Simulation summary

According to r2SCAN's bands fitted to HSE06's (with spin-orbit coupling), In4S3 (#62) (temperature: 900, bands: hse06, carriers: holes, doping: 19) has an input bandgap (HSE06+SOC) of 1.75 eV.
At the a fit to the RPA's screening (on r2SCAN's bands) level, Li8Mg4Hg3ZnP8 (#81) shows an inverse screening length μ of 1.18 Å⁻¹.